Calculated properties

According to HSE06 on r2SCAN geometries, a Ga atom (bonded to 4 O; 3.01 Å from the defect) at interstitial H (charge +1; as a hydroxyl; nearest metals Ga at 2.4 Å, Zn at 2.6 Å, In at 2.7 Å, Ga at 2.8 Å and In at 2.9 Å) in amorphous In-Ga-Zn-O (In:Ga:Zn = 2:2:1) (remark: such values missed their lab check; a learned potential made the glass) has a quadrupole coupling C_Q of ⁷¹Ga of 25.5 MHz. According to r2SCAN+rVV10, monoclinic (P21/c) Hf0.5Zr0.5O2 with Al on 12.5% of the cation sites, Ge on 6.25% of the cation sites and compensating vacancies on 3.12% of the O sites (stress-free, one quasi-random Hf13Zr13Al4Ge2O62 cell) (remark: not checked against measurements) has a shortest edge of the pseudocubic cell of 5.079 Å, a middle edge of the pseudocubic cell of 5.103 Å and a longest edge of the pseudocubic cell of 5.274 Å. At the r2SCAN meta-GGA level, an α-In2Se3-type monolayer of Ga2Se3 (at +4% biaxial strain, relaxed from a polar start, fourfold metal below and sixfold above) (remark: not checked against measurements; another form is lower than the polar one) shows a valence band maximum relative to the vacuum above of -6.620 eV and a conduction band minimum relative to the vacuum above of -5.509 eV. At the r2SCAN with HSE06 band edges level, a Nb_C center in C (space group No. 227) (chemical potentials referenced to the elemental phases) (remark: not converged with the cell's size; not checked against measurements) shows a formation energy with Fermi level in mid gap of 13.42 eV and a most stable charge with Fermi level in mid gap of 0.00 e. At the transition-state theory on rev-vdW-DF2//r2SCAN+rVV10 level, SiH3(NSi2H6) adsorbed on amorphous SiO₂ with 4.1 OH per 100 Å² of surface (in-plane cell area 1.45 nm²) (remark: not checked against measurements; one patch of a glass that a learned potential made; the slab has a lower form) shows a Arrhenius activation energy of molecular desorption (250 °C) of 0.54 eV, a log10 of the rate constant of molecular desorption in s⁻¹ (150 °C) of 10.9, a log10 of the rate constant of molecular desorption in s⁻¹ (250 °C) of 12.1 and a log10 of the rate constant of molecular desorption in s⁻¹ (350 °C) of 13.0. According to r2SCAN meta-GGA, an O atom (bonded to 1 Ga and 2 Zn at 1.83 to 1.96 Å) in reduced-density amorphous InGaZnO₄ (ρ = 5.24 g cm⁻³) (defect-free, melt-quenched sample 8) (remark: such values missed their lab check; a learned potential made the glass) has a quadrupole coupling C_Q of ¹⁷O of 4.75 MHz and a field-gradient asymmetry η of 0.52. According to r2SCAN + Boltzmann transport with a constant mean free path, RhNb₃ (space group No. 223) (geometry optimized at the r²SCAN level) (remark: this method missed its lab check; the bands' parts of the mean Hall coefficient nearly cancel, so unequal scattering could change even its sign) has an apparent carrier density from the size of the mean Hall coefficient at 295 K of 10.3 ×10²² cm⁻³ and a Hall mobility at 295 K per nm of mean free path of 0.411 cm²/(V s). According to HSE06 hybrid DFT, Ge_Si-Cᵢ in Si (charge +1, spin 1/2, about Cs symmetry, nucleus: Ge with 4 Si at 2.41 to 2.50 Å, part of the defect, 3.81 Å from the atom with the most spin) (remark: sensitive to the k-mesh; the isotropic part lacks core polarization) has an isotropic ⁷³Ge hyperfine coupling a of 0.98 MHz and an axial ⁷³Ge hyperfine coupling b (A∥ = a + 2b) of -0.05 MHz. At the r2SCAN+rVV10 level, the tetragonal (P42/nmc) phase of ZrO₂ doped with Be on 9.38% of cation sites, with 4.69% of the O sites vacant for charge compensation (0 GPa, Zr₂₉Be₃O₆₁ quasirandom supercell, single configuration) (remark: not checked against measurements; the tetragonal cell is distorted, and is tetragonal only on average) shows a computed band gap (counting any defect levels) of 4.4 eV. According to r2SCAN meta-GGA, Ru at the Cu(111)/TaN(0001) coincidence interface with Ta-terminated WC-type TaN (solute at its lowest-energy site, one per 0.66 nm², with TaN strained -0.6% and -0.6% to fit a 4:3 surface-cell match at 30° rotation) (remark: an idealized interface, with no sites tried inside the TaN) has a shortest Ru-Cu distance from the solute of 2.43 Å, a shortest Ru-Ta distance from the solute of 2.44 Å, a Bader charge of the Ru solute of -0.62 e and a Voronoi volume of the Ru solute of 13.1 Å³. According to LC-ωPBE-D3(BJ)/SMD//B3LYP-D4, the solution-phase reaction HF + GeF(SiH₃)₃ → GeF₂(SiH₃)₂ + SiH₄ (solvent: water) (purely implicit solvation in pure water, undissociated molecules at 1 M) (remark: checked against only a few measurements; the continuum hydrates HF too weakly) has a Gibbs energy of reaction at 25 °C of -41.9 kJ/mol. According to LAK, Tl (space group Im-3m) (r2SCAN structure) (remark: the lattice has imaginary phonons at 295 K in one or more functionals) has a mean Fermi velocity of 13.5 ×10⁵ m/s. According to binary-encounter-Bethe (BEB) theory on Hartree-Fock orbitals with an ωB97M-V threshold, gaseous TaO(OH)3 (name: trihydroxooxotantalum) (remark: not checked against measurements; Hartree-Fock's electronic state may differ from DFT's) has a total electron-impact ionization cross section at 100 eV of 10.3 Å², a total electron-impact ionization cross section at 200 eV of 8.92 Å², a total electron-impact ionization cross section at 500 eV of 5.62 Å² and a total electron-impact ionization cross section at 1000 eV of 3.50 Å². According to PBE0-D3(BJ), gaseous ZnMe(NEt2) has a dipole moment of 0.09 D, a HOMO energy of -5.55 eV, a computed HOMO-LUMO gap of 5.29 eV, a zero-point energy of 454.8 kJ/mol, a standard entropy at 298 K of 425 J/(mol K) and a harmonic wavenumber of the strongest infrared band of 2941 cm-1. At the rev-vdW-DF2 level, HCl(ads) on Si-terminated t-MoSi₂(112) with preadsorbed Si (7.3 nm⁻²) (slab cell with a surface area of 1.24 nm²) (remark: this method missed its lab check on clean surfaces; the search may have missed a lower arrangement of the layer) shows an adsorption energy (negative if bound) of -0.39 eV and a change in adsorption energy from the clean surface (positive if weaker) of -0.12 eV. According to r2SCAN+rVV10, the band of the C-O stretch of CO bonded to Mo (the lower in wavenumber of 2 such; 2 modes per cell) at the reacting site after the step Mo(CO)6 → Mo(CO)5* + CO on (-111) facet of monoclinic HfO₂ hydroxylated to 2.3 terminal and 2.3 bridging OH sites per nm² (1.3 nm² per periodic cell) (remark: the product may have lower forms) has a mean length of the stretching bonds of 1.146 Å and a Cartesian force constant between the bond's two atoms (along the bond) of 103.3 eV/Å².